Simulation summary

We ran DFT-r2SCAN on the He–vacancy complex in aluminum [Fm-3m] (helium with 12 Al in its first coordination shell) (remark: rough, from a coarse k-mesh) and found that its relaxation volume is 2.5 Å^3.